Computed values

DFT (PBE) predicts that cubic SbK3 has a lowest optical phonon at the zone centre (negative if imaginary) of 59.11 cm⁻¹.
DFT (LDA) predicts that CrSi2 (P6422) (+1.2% uniaxial strain along [0001]) has a calculated smallest direct gap of 0.532 eV. In the lab, unstrained CrSi2 (P6222) shows a smallest direct gap of 0.67 eV (optical absorption).
optB86b-vdW predicts that AlBN2 (P-6m2, No. 187) has a formation energy of -0.57 eV/atom.
PW91 predicts that CoAg (Cmmm, No. 65) (in the unit cell of CoCu) has a density of states within about 0.2 eV of the Fermi level of 0.868 states/eV per atom, a spin polarisation near the Fermi level of -70.84 % and a largest spin moment on one atom of 1.509 μB.